With r²SCAN, we obtain for AlFe (Pm-3m) (tensile loading in the [110] direction, uniaxial stress state) (remark: a lower, probably false magnetic state was set aside; run without spin, though a magnetic state lies lower at the highest stress; past the first instability in r2SCAN) an ε_trans along [001] at ε_axial = +22.5% of -5.3 %, an ε_trans along [001] at ε_axial = +25% of -5.5 %, an ε_trans along [001] at ε_axial = +27.5% of -5.7 %, an ε_trans along [001] at ε_axial = +30% of -5.9 % and an ε_trans along [001] at ε_axial = +32.5% of -6.3 %.
With r²SCAN, we obtain for Al3Ti (I4/mmm) (D0₂₂, [001] uniaxial-stress tension (transverse and shear stresses zero)) a lateral strain ε_lat normal to the plane containing the load axis and [100] at 1% longitudinal tensile strain of -0.2 %, a lateral strain ε_lat normal to the plane containing the load axis and [100] at 2.5% longitudinal tensile strain of -0.4 %, a lateral strain ε_lat normal to the plane containing the load axis and [100] at 5% longitudinal tensile strain of -0.6 %, a lateral strain ε_lat normal to the plane containing the load axis and [100] at 7.5% longitudinal tensile strain of -0.8 %, a lateral strain ε_lat normal to the plane containing the load axis and [100] at 10% longitudinal tensile strain of -1.0 % and a lateral strain ε_lat normal to the plane containing the load axis and [100] at 12.5% longitudinal tensile strain of -1.2 %.
Calculations on an ordered alloy with Si on 1 of 8 Ti sites in TiN (Fm-3m) (neutral Ti7SiN8 cell of symmetry Fm-3m, in tension along [100], other stresses relaxed) with r²SCAN yield an ε_trans along [010] at ε_axial = +1% of -0.2 %, an ε_trans along [010] at ε_axial = +2.5% of -0.4 %, an ε_trans along [010] at ε_axial = +5% of -0.8 %, an ε_trans along [010] at ε_axial = +7.5% of -1.2 %, an ε_trans along [010] at ε_axial = +10% of -1.5 % and an ε_trans along [010] at ε_axial = +12.5% of -1.8 %.
With r²SCAN, we obtain for an ordered substitutional alloy with Si occupying 1/8 of the P sites in InP (F-43m) (neutral In8P7Si supercell, space group F-43m, uniaxial tension along [111], all other stress components relaxed) a lateral strain ε_lat normal to the plane containing the load axis and [1-10] at 15% longitudinal tensile strain of -2.6 %, a lateral strain ε_lat normal to the plane containing the load axis and [1-10] at 17.5% longitudinal tensile strain of -2.6 %, a lateral strain ε_lat normal to the plane containing the load axis and [1-10] at 18.8% longitudinal tensile strain of -2.6 % and a lateral strain ε_lat normal to the plane containing the load axis and [1-10] at 20% longitudinal tensile strain of -2.4 %.
Calculations on Al2Pt (Fm-3m) (fluorite structure, [100] tension superimposed on a constant hydrostatic tension of 2 GPa, other stress components relaxed, stress and strain relative to the hydrostatic state) with r²SCAN (remark: past the first instability in r2SCAN) yield a lateral strain ε_lat normal to the plane containing the load axis and [010] at 55% longitudinal tensile strain of -11.9 %, a lateral strain ε_lat normal to the plane containing the load axis and [010] at 57.5% longitudinal tensile strain of -12.1 % and a lateral strain ε_lat normal to the plane containing the load axis and [010] at 60% longitudinal tensile strain of -12.3 %.
With r²SCAN, we obtain for O2Ti (P42/mnm) (rutile-type structure, uniaxial tension along [001], other stresses relaxed) (remark: past the first instability in r2SCAN) an ε_trans along [100] at ε_axial = +30% of -7.2 %, an ε_trans along [100] at ε_axial = +32.5% of -7.4 %, an ε_trans along [100] at ε_axial = +35% of -7.7 %, an ε_trans along [100] at ε_axial = +37.5% of -7.9 %, an ε_trans along [100] at ε_axial = +40% of -8.0 % and an ε_trans along [100] at ε_axial = +42.5% of -8.2 %.
Calculations on GeNi (Pnma) (structure type MnP, lattice parameters b < a < c, [100] tensile test under uniaxial stress conditions) with r²SCAN yield a lateral strain ε_lat normal to the plane containing the load axis and [010] at 26.2% longitudinal tensile strain of -1.7 % and a lateral strain ε_lat normal to the plane containing the load axis and [010] at 27.5% longitudinal tensile strain of -2.5 %.
With r²SCAN, we obtain for Ni3Si (Pm-3m) (L1_2 structure, uniaxial tension along [110], all other stress components relaxed) (remark: past the first instability in r2SCAN) a lateral strain ε_lat normal to the plane containing the load axis and [001] at 5% longitudinal tensile strain of -0.3 %, a lateral strain ε_lat normal to the plane containing the load axis and [001] at 7.5% longitudinal tensile strain of -0.5 %, a lateral strain ε_lat normal to the plane containing the load axis and [001] at 8.1% longitudinal tensile strain of -0.5 %, a lateral strain ε_lat normal to the plane containing the load axis and [001] at 8.8% longitudinal tensile strain of -0.5 %, a lateral strain ε_lat normal to the plane containing the load axis and [001] at 9.3% longitudinal tensile strain of -0.6 % and a lateral strain ε_lat normal to the plane containing the load axis and [001] at 10% longitudinal tensile strain of -0.5 %.